At the transition-state theory on ωB97M-V//r2SCAN+rVV10 level, the reaction C5H7O2* + H* → Hacac at a full inhibitor layer of acetylacetone (enol) (bound by Hacac + OH* → C5H7O2* + H2O; 3.3 per nm²) on amorphous HfO2 with 6.7 OH per nm² (1.19 nm² cell) (remark: r2SCAN+rVV10 missed its lab check on layers' densities and losses; one patch of a glass that a learned potential made) shows a Arrhenius activation energy of the forward reaction (250 °C) of 1.67 eV, a log10 of the rate constant of the forward reaction in s⁻¹ (250 °C) of -2.5, a log10 of the reverse rate constant in s⁻¹ (250 °C) of 8.4, a Arrhenius activation energy of desorption of the gaseous product (250 °C) of 1.62 eV and a log10 of the rate constant of desorption of the gaseous product in s⁻¹ (250 °C) of 2.7.
At the r2SCAN on r2SCAN+rVV10 geometries level, an O atom (bonded to H and O; donating an H bond to O) of intact adsorbed H2O2 on dehydrated amorphous SiO2 with strained, exposed Si sites and 1.4 free OH/nm² (coverage 0.69 per nm²) (remark: one small patch, and a learned potential made the glass; the surface is metastable, as it has a lower form; less sure, as electrons probably drifted into a level that the hole pulls down) shows a Bader charge of O (with the core hole, counting its charge) of -0.34 e and an adsorbate's gain of Bader electrons with the core hole (which overstates the charge transfer) of 0.37.
At the LAK on r2SCAN geometries level, β-Ga2O3 (space group C2/m) doped with 3.2×10²¹ cm⁻³ Zr (8.33% substitution on the Ga sublattice) (periodic array of neutral dopants, site beside 6 O, at the undoped r2SCAN lattice, no spin-orbit coupling) (remark: not checked against measurements; the Fermi level is uncertain) shows a Fermi level above the conduction band edge of 1.642 eV.
At the scalar-relativistic r2SCAN level, a two-atom system of uncharged Sn and La in free space (lowest electronic state found, spin-unrestricted) shows an expectation value of S² (1.4 Å apart) of 0.76, an expectation value of S² (1.5 Å apart) of 0.76, an expectation value of S² (1.6 Å apart) of 0.76, an expectation value of S² (1.8 Å apart) of 0.76, an expectation value of S² (2 Å apart) of 0.76 and an expectation value of S² (2.2 Å apart) of 0.76.